DFT results

Crystal & Symmetry & Case & Method & Remark & Result \\
\hline
bare TiSi₂ (001) substrate (C54 phase) & - & Br atom (bonded to H, and to Ti of the surface) of intact adsorbed HBr, coverage = 0.64/nm2 & r²SCAN+rVV10 & the thin slab distorts; the surface is metastable, as it has a lower form; at best metastable, as a reacted form is lower & bond length Br-H 1.44 Å; bond length Br-Ti (to the surface) 2.76 Å; height above the adsorbate-free surface's top heavy atom 2.7 Å \\
cleavage of adsorbed cyclo[CH(SiI₃)CHCHCHCH] into adsorbed cyclopentadienyl and adsorbed SiI₃ on the mixed Co/Si-terminated CoSi(100) surface & - & - & optB88-vdW//rev-vdW-DF2 & the same calculation in rev-vdW-DF2 missed its lab check & activation barrier from the adsorbed reactant 0.59 eV; energy of the transition state relative to the gas-phase reactant -1.71 eV \\
AlB2-type NbB2 & P6/mmm & r2SCAN structure & PBEsol + Boltzmann transport with a constant mean free path & the same calculation in r2SCAN missed its lab check & apparent carrier density from the size of the mean Hall coefficient at 295 K 5.13 ×10²² cm⁻³; Hall mobility at 295 K per nm of mean free path 2.02 cm²/(V s) \\
platinum silicide (Pt₂Si) & I4/mmm, no. 139 & (101) surface plane, outer planes as cut: Pt/Si/Pt/Pt at depths of 0.0/0.8/1.7/3.3 Å, axes: 4.0 × 4.0 × 6.0 Å & r²SCAN+rVV10//rev-vdW-DF2 & not checked against measurements & surface energy 1.70 J/m² \\